DFT results

Formula, Case, Functional, Remark, Result
"reaction of adsorbed TiF4 with adsorbed hydrogen to form adsorbed TiF3 and adsorbed HF on Si/Ti-terminated C54-TiSi2(131), with cell axes ordered a < b < c", -, r²SCAN+rVV10//rev-vdW-DF2, "the same calculation in rev-vdW-DF2 missed its lab check; the saddle is only one stage's, and another may be higher; DFT didn't follow the whole path", activation energy E_a (reference: reactants adsorbed separately) 1.24 eV
hydroxylated MgO(111) with 13.1 bridging OH groups per nm², "band of the bend of OH bonded to three Mg (mixed with the bend of OH bonded to Hf and three Mg; the 3rd highest in wavenumber of 4 such; 3 modes per cell) at the reacting site after the step O-H* + Hf(NMe2)4 → O-Hf(NMe2)3* + HNMe2, 0.9 nm² supercell", r²SCAN+rVV10, such values missed their lab check in r2SCAN+rVV10; the product may have lower forms, intensity-weighted ⟨ν̃_harm⟩ 775 1/cm; harmonic band position after H → D exchange 580 1/cm